* MoBr4 on the Si-terminated (110) surface of Mo3Si: detailed balance with unit sticking on optB88-vdW//rev-vdW-DF2 (remark: the same calculation in rev-vdW-DF2 missed its lab check on binding energies) log10 of the desorption rate constant in s⁻¹ (200 °C) -18.0, log10 of the desorption rate constant in s⁻¹ (300 °C) -11.7, log10 of the desorption rate constant in s⁻¹ (400 °C) -7.2
* AlHCl2 on Co(0001): detailed balance with unit sticking on rev-vdW-DF2 (remark: this method missed its lab check on binding energies; a bond is so stretched that an adsorbate may be little more than its pieces; some starts fell apart, so it may be short-lived) log10 of the desorption rate constant in s⁻¹ (200 °C) -2.2, log10 of the desorption rate constant in s⁻¹ (300 °C) 1.0, log10 of the desorption rate constant in s⁻¹ (400 °C) 3.2
* SiClF3/C49-TiSi2(021) (Si-terminated, a < c < b): detailed balance with unit sticking on r2SCAN+rVV10//rev-vdW-DF2 (remark: the same calculation in rev-vdW-DF2 missed its lab check on binding energies) log10 of the desorption rate constant in s⁻¹ (200 °C) 13.4, log10 of the desorption rate constant in s⁻¹ (300 °C) 13.7, log10 of the desorption rate constant in s⁻¹ (400 °C) 13.9
* Ru(CO)4 on Ru(0001): detailed balance with unit sticking on optB88-vdW//rev-vdW-DF2 (remark: the same calculation in rev-vdW-DF2 missed its lab check on binding energies; some starts fell apart, so it may be short-lived) log10 of the desorption rate constant in s⁻¹ (200 °C) -22.1, log10 of the desorption rate constant in s⁻¹ (300 °C) -14.8, log10 of the desorption rate constant in s⁻¹ (400 °C) -9.8
* Ti(N(CH3)2)3Cp adsorbed on Si-terminated TiSi(210) (axes b < c < a): detailed balance with unit sticking on rev-vdW-DF2 (remark: this method missed its lab check on binding energies) log10 of the desorption rate constant in s⁻¹ (200 °C) 7.4, log10 of the desorption rate constant in s⁻¹ (300 °C) 9.5, log10 of the desorption rate constant in s⁻¹ (400 °C) 10.9
* Br adatom on Si-terminated TaSi2(10-12): detailed balance with unit sticking on optB88-vdW//rev-vdW-DF2 (remark: the same calculation in rev-vdW-DF2 missed its lab check on binding energies) log10 of the desorption rate constant in s⁻¹ (200 °C) -18.6, log10 of the desorption rate constant in s⁻¹ (300 °C) -12.9, log10 of the desorption rate constant in s⁻¹ (400 °C) -8.9
* SiBr3Cl adsorbed on Si-terminated t-WSi2(112): detailed balance with unit sticking on r2SCAN+rVV10//rev-vdW-DF2 (remark: the same calculation in rev-vdW-DF2 missed its lab check on binding energies) log10 of the desorption rate constant in s⁻¹ (200 °C) 11.9, log10 of the desorption rate constant in s⁻¹ (300 °C) 12.7, log10 of the desorption rate constant in s⁻¹ (400 °C) 13.2
* AlH2I on the mixed aluminum/iridium-terminated IrAl (110) surface: detailed balance with unit sticking on rev-vdW-DF2 (remark: this method missed its lab check on binding energies; a bond is so stretched that an adsorbate may be little more than its pieces) log10 of the desorption rate constant in s⁻¹ (200 °C) -21.5, log10 of the desorption rate constant in s⁻¹ (300 °C) -14.8, log10 of the desorption rate constant in s⁻¹ (400 °C) -10.2
* AlF adsorbed on Mo(110): detailed balance with unit sticking on r2SCAN+rVV10//rev-vdW-DF2 (remark: the same calculation in rev-vdW-DF2 missed its lab check on binding energies) log10 of the desorption rate constant in s⁻¹ (200 °C) -16.0, log10 of the desorption rate constant in s⁻¹ (300 °C) -10.6, log10 of the desorption rate constant in s⁻¹ (400 °C) -6.8
* CH3C(O)CHCCH2 on the mixed aluminum/scandium-terminated Al3Sc (111) surface: detailed balance with unit sticking on RPBE//rev-vdW-DF2 (remark: the same calculation in rev-vdW-DF2 missed its lab check on binding energies) log10 of the desorption rate constant in s⁻¹ (200 °C) 1.0, log10 of the desorption rate constant in s⁻¹ (300 °C) 4.2, log10 of the desorption rate constant in s⁻¹ (400 °C) 6.4
* Zn(C2H5)F on Ir(111): detailed balance with unit sticking on r2SCAN+rVV10//rev-vdW-DF2 (remark: the same calculation in rev-vdW-DF2 missed its lab check on binding energies; some starts fell apart, so it may be short-lived) log10 of the desorption rate constant in s⁻¹ (200 °C) -2.3, log10 of the desorption rate constant in s⁻¹ (300 °C) 0.8, log10 of the desorption rate constant in s⁻¹ (400 °C) 3.0
* Hdmap adsorbed on Cu(111), Hdmap: 1-dimethylamino-2-propanol: detailed balance with unit sticking on optB88-vdW//rev-vdW-DF2 (remark: the same calculation in rev-vdW-DF2 missed its lab check on binding energies) log10 of the desorption rate constant in s⁻¹ (200 °C) 8.0, log10 of the desorption rate constant in s⁻¹ (300 °C) 9.5, log10 of the desorption rate constant in s⁻¹ (400 °C) 10.6
* SiF3N(CH3)2 adsorbed on the Si-terminated HfSi(210) surface (b < c < a): detailed balance with unit sticking on rev-vdW-DF2 (remark: this method missed its lab check on binding energies) log10 of the desorption rate constant in s⁻¹ (200 °C) 9.1, log10 of the desorption rate constant in s⁻¹ (300 °C) 10.6, log10 of the desorption rate constant in s⁻¹ (400 °C) 11.6
* NO adsorbed on Al-terminated θ-CuAl2(001): detailed balance with unit sticking on optB88-vdW//rev-vdW-DF2 (remark: the same calculation in rev-vdW-DF2 missed its lab check on binding energies; some starts fell apart, so it may be short-lived) log10 of the desorption rate constant in s⁻¹ (200 °C) -19.6, log10 of the desorption rate constant in s⁻¹ (300 °C) -13.3, log10 of the desorption rate constant in s⁻¹ (400 °C) -8.8
* CH3F adsorbed on Al/Co-terminated CoAl(110): detailed balance with unit sticking on optB88-vdW//rev-vdW-DF2 (remark: the same calculation in rev-vdW-DF2 missed its lab check on binding energies) log10 of the desorption rate constant in s⁻¹ (200 °C) 11.9, log10 of the desorption rate constant in s⁻¹ (300 °C) 12.1, log10 of the desorption rate constant in s⁻¹ (400 °C) 12.3
* CH3NC(CH3)NCH2 on the mixed aluminum/nickel-terminated NiAl (110) surface: detailed balance with unit sticking on optB88-vdW//rev-vdW-DF2 (remark: the same calculation in rev-vdW-DF2 missed its lab check on binding energies) log10 of the desorption rate constant in s⁻¹ (200 °C) -5.8, log10 of the desorption rate constant in s⁻¹ (300 °C) -1.5, log10 of the desorption rate constant in s⁻¹ (400 °C) 1.5
* CH3CH(CH3)NHCCH on the mixed cobalt/silicon-terminated CoSi (100) surface: detailed balance with unit sticking on optB88-vdW//rev-vdW-DF2 (remark: the same calculation in rev-vdW-DF2 missed its lab check on binding energies) log10 of the desorption rate constant in s⁻¹ (200 °C) -10.3, log10 of the desorption rate constant in s⁻¹ (300 °C) -5.2, log10 of the desorption rate constant in s⁻¹ (400 °C) -1.7
* PtF3 adsorbed at the (011) face of PtSi with Si termination (axis convention b < a < c): detailed balance with unit sticking on rev-vdW-DF2 (remark: this method missed its lab check on binding energies; some starts fell apart, so it may be short-lived) log10 of the desorption rate constant in s⁻¹ (200 °C) -37.3, log10 of the desorption rate constant in s⁻¹ (300 °C) -27.8, log10 of the desorption rate constant in s⁻¹ (400 °C) -21.1
* C2H6 adsorbed on Rh(211): detailed balance with unit sticking on r2SCAN+rVV10//rev-vdW-DF2 (remark: the same calculation in rev-vdW-DF2 missed its lab check on binding energies; the slab's lower magnetic state isn't used) log10 of the desorption rate constant in s⁻¹ (200 °C) 8.8, log10 of the desorption rate constant in s⁻¹ (300 °C) 9.7, log10 of the desorption rate constant in s⁻¹ (400 °C) 10.4
* CH3CHNCH3 adsorbed at the (011) face of IrSi with Si termination (axis convention b < a < c): detailed balance with unit sticking on rev-vdW-DF2 (remark: this method missed its lab check on binding energies) log10 of the desorption rate constant in s⁻¹ (200 °C) 0.1, log10 of the desorption rate constant in s⁻¹ (300 °C) 3.0, log10 of the desorption rate constant in s⁻¹ (400 °C) 5.1
* cyclo[CH2CH2CH2CH2CH2] adsorbed on Si-terminated CoSi2(111): detailed balance with unit sticking on optB88-vdW//rev-vdW-DF2 (remark: the same calculation in rev-vdW-DF2 missed its lab check on binding energies) log10 of the desorption rate constant in s⁻¹ (200 °C) 10.9, log10 of the desorption rate constant in s⁻¹ (300 °C) 11.7, log10 of the desorption rate constant in s⁻¹ (400 °C) 12.2
* SiCl2 on the Si-terminated (10-12) surface of NbSi2: detailed balance with unit sticking on optB88-vdW//rev-vdW-DF2 (remark: the same calculation in rev-vdW-DF2 missed its lab check on binding energies) log10 of the desorption rate constant in s⁻¹ (200 °C) -4.0, log10 of the desorption rate constant in s⁻¹ (300 °C) -0.4, log10 of the desorption rate constant in s⁻¹ (400 °C) 2.0
* SiI4 on the Mo/Si-terminated (110) surface of tetragonal MoSi2: detailed balance with unit sticking on optB88-vdW//rev-vdW-DF2 (remark: the same calculation in rev-vdW-DF2 missed its lab check on binding energies) log10 of the desorption rate constant in s⁻¹ (200 °C) -16.7, log10 of the desorption rate constant in s⁻¹ (300 °C) -10.9, log10 of the desorption rate constant in s⁻¹ (400 °C) -6.8
* Rh(CH2CHCH2)3 adsorbed on Si-terminated MnP-type RhSi(011) (axes b < a < c): detailed balance with unit sticking on r2SCAN+rVV10//rev-vdW-DF2 (remark: the same calculation in rev-vdW-DF2 missed its lab check on binding energies) log10 of the desorption rate constant in s⁻¹ (200 °C) 2.3, log10 of the desorption rate constant in s⁻¹ (300 °C) 5.0, log10 of the desorption rate constant in s⁻¹ (400 °C) 6.9